First-principles data

a free-standing (111) film of 6 cation layers cut from polar orthorhombic (Pca21) ZrO2, polar axis c, 1×2 cell, with 2 × (OH⁻ added on the positive face and H⁺ added on the negative face) per 92 Å² cell by r2SCAN on r2SCAN+rVV10 geometries (remark: not checked against measurements; sensitive to the arrangement of H) → electron potential energy in vacuum outside the positive polar surface minus that outside the negative one 0.26 eV
Pca2_1 Hf0.5Zr0.5O2 (100) slab in vacuum (6 cation layers), polarization along the c axis, alternating Hf/Zr layers, coverage of 2 HF per 26 Å² on each surface by PBEsol on r2SCAN+rVV10 geometries (remark: not checked against measurements; sensitive to the arrangement of H) → electron potential energy in vacuum outside the positive polar surface minus that outside the negative one -0.16 eV
Pca2_1 HfO2 (111) slab in vacuum (3 cation layers), polarization along c, per 45 Å² cell: 4 H2O on each side, 1 H⁺ removed from the positive side and added to the negative side by r2SCAN+rVV10 (remark: not checked against measurements; some molecules are loosely bound and turn easily; sensitive to the arrangement of H) → electron potential energy in vacuum outside the positive polar surface minus that outside the negative one 0.87 eV, ΔIP vs. bare film (bulk VBM reference, mean of both surfaces) -1.67 eV